LaYAl2O6 in P-3m1; r²SCAN; volume per atom 12.6 Å^3/atom